DFT results

Q: What does PBEsol give for Ag2HgSnS2Te2 in Fmm2 (remark: without LO-TO splitting)?
A: The top zone-centre optical mode is 284 1/cm.

Q: What does N12 give for Sr₂Au in Fm-3m, No. 225?
A: The C44 is 1.46 GPa and the Poisson's ratio (Hill) is 0.396.